Calculated properties

r²SCAN+rVV10 gives SiH₄ on GaN(0001) terminated by a 3:1 mix of OH and H₂O on the top Ga atoms (coverage 0.95 per nm², reacted: split into SiOH4 (with OH from the surface, unbound) and H (on Ga), 1 Si-H bond opened) (remark: not checked against measurements; the slab has an unscreened polarization field; the surface is metastable, as it has a lower form; other products may be lower) an energy change on reactive adsorption of the gas-phase molecule (negative if exothermic) of -0.76 eV. r²SCAN+rVV10 gives yttrium and niobium co-doped HfO₂, monoclinic P21/c polymorph, 6.25% and 6.25% of cation sites respectively (no applied stress, one SQS realization with cell contents Hf₂₈Y₂Nb₂O₆₄) (remark: not checked against measurements) a ΔE relative to the polar Pca2_1 phase of -35.9 meV per formula unit. a collision-limit estimate on ωB97M-V//PBE0-D3(BJ) with Lindemann falloff predicts that the gas-phase reaction CH2C(NH2)NH2 → CH2C(NH)NH2 + H (remark: not checked against measurements) has a log10 of the upper limit to the rate constant in s⁻¹ at 300 °C in 100 Pa of N₂ of -15.7. LAK predicts that K₂Au₃ (Immm, orthorhombic) (relaxed using the r2SCAN functional, a the shortest axis and c the longest) has a ballistic conductance per unit area across the (001) plane of 0.132 ×10¹⁵ S/m², a ballistic conductance per unit area across the (100) plane of 0.283 ×10¹⁵ S/m², a ballistic conductance per unit area across the (010) plane of 0.293 ×10¹⁵ S/m², a ballistic conductance per unit area across the (110) plane of 0.332 ×10¹⁵ S/m², a ballistic conductance per unit area across the (101) plane of 0.273 ×10¹⁵ S/m² and a ballistic conductance per unit area across the (011) plane of 0.276 ×10¹⁵ S/m².